{"compound": "(100) WCr₅ surface", "space_group": "C2/m", "system": "8.6 Å film", "method": "AM05", "remark": "doubtful: it includes the strain energy of another functional's geometry", "surface energy [J/m2]": 3.9}
{"compound": "(010) ordered PbS₀.₆Te₀.₄ surface", "space_group": "R-3m", "system": "8.7 Å film", "method": "MACE-MPA-0 (machine-learned potential)", "surface energy [J/m2]": 0.2}
{"compound": "(11-20) Co₂AgAl surface", "space_group": "P-6m2", "system": "5.3 Å film", "method": "PET-OMat-S (machine-learned potential)", "surface energy [J/m2]": 1.3}
{"compound": "Sc5Pt4Zn", "space_group": "P4/mmm", "system": "(110) surface, 9.4 Å film", "method": "r2SCAN", "surface energy [J/m2]": 1.3}
{"compound": "(110) Fe₂CoPtNi₂ surface", "space_group": "P4mm", "system": "7.3 Å film", "method": "HSE06", "remark": "doubtful: it includes the strain energy of another functional's geometry", "surface energy [J/m2]": 1.8}
{"compound": "(010) Ti₄Ni₂P₃ surface", "space_group": "Amm2", "system": "5.4 Å film", "method": "PBEsol", "surface energy [J/m2]": 2.5}
{"compound": "(100) ordered Cd₀.₈Hg₀.₂O surface", "space_group": "C2/m", "system": "4.8 Å film", "method": "HSE06", "remark": "doubtful: it includes the strain energy of another functional's geometry", "surface energy [J/m2]": 1.2}
{"compound": "(001) RuP₃ surface", "space_group": "P-1", "system": "18.1 Å film", "method": "r2SCAN", "surface energy [J/m2]": 1.9}
{"compound": "(010) ScHfAu₄ surface", "space_group": "C2/m", "system": "8.8 Å film", "method": "PET-OMat-S (machine-learned potential)", "surface energy [J/m2]": 1.7}
{"compound": "(010) HgZn₃SSe₃ surface", "space_group": "Cm", "system": "6.0 Å film", "method": "PBEsol", "surface energy [J/m2]": 0.4}
{"compound": "(110) CaYRh₂ surface", "space_group": "P4/mmm", "system": "9.5 Å film", "method": "HSE03", "remark": "doubtful: it includes the strain energy of another functional's geometry", "surface energy [J/m2]": 1.2}
{"compound": "(110) Y₂CuO₄ surface", "space_group": "Cmce", "system": "12.3 Å film", "method": "HSE06", "remark": "doubtful: it includes the strain energy of another functional's geometry", "surface energy [J/m2]": 1.5}
{"compound": "barium metavanadate (BaV₂O₆)", "space_group": "C2/m", "system": "(010) slab, 7.5 Å film", "method": "PET-OMAD-S (machine-learned potential)", "surface energy [J/m2]": 0.3}
{"compound": "CoCuAl5", "space_group": "R3m", "system": "(11-20) surface, 7.0 Å film", "method": "vdW-DF-C09", "remark": "doubtful: it includes the strain energy of another functional's geometry", "surface energy [J/m2]": 1.7}
{"compound": "(100) WAg surface", "space_group": "Cmme", "system": "7.9 Å film", "method": "HSE06", "remark": "doubtful: it includes the strain energy of another functional's geometry", "surface energy [J/m2]": 1.8}
{"compound": "cadmium selenide (CdSe)", "space_group": "Pmmn", "system": "(100) slab, 8.6 Å film", "method": "r2SCAN+SOC", "remark": "doubtful: it includes the strain energy of another functional's geometry", "surface energy [J/m2]": 0.3}
{"compound": "Ba3LaS4", "space_group": "P2/c", "system": "(110) surface, 11.1 Å film", "method": "r2SCAN", "surface energy [J/m2]": 0.6}
{"compound": "(001) Cr₂ZrS₄ surface", "space_group": "C2/m", "system": "5.4 Å film", "method": "PET-OMat-S (machine-learned potential)", "surface energy [J/m2]": 0.2}
{"compound": "(100) ordered In₀.₅Ga₀.₅S surface", "space_group": "C2/c", "system": "11.7 Å film", "method": "PBEsol", "surface energy [J/m2]": 0.1}
{"compound": "(100) trirutile-type lithium hexafluorogermanate surface", "system": "9.2 Å film", "method": "HSE06", "surface energy [J/m2]": 0.8}
{"compound": "Ti4Mo3", "space_group": "C2/m", "system": "(110) surface, 8.0 Å film", "method": "HSEsol", "remark": "doubtful: it includes the strain energy of another functional's geometry", "surface energy [J/m2]": 2.5}
{"compound": "GaAl3AsSb3", "space_group": "P3m1", "system": "(11-20) surface, 4.3 Å film", "method": "MACE-MPA-0 (machine-learned potential)", "surface energy [J/m2]": 0.4}
{"compound": "(11-20) Tl₂MnSnCl₆ surface", "space_group": "R-3", "system": "11.1 Å film", "method": "HISS", "remark": "not the ground state; doubtful: it includes the strain energy of another functional's geometry", "surface energy [J/m2]": 0.1}
{"compound": "(101) IrIn₂ surface", "space_group": "I4/mcm", "system": "6.4 Å film", "method": "PET-OMat-S (machine-learned potential)", "surface energy [J/m2]": 0.7}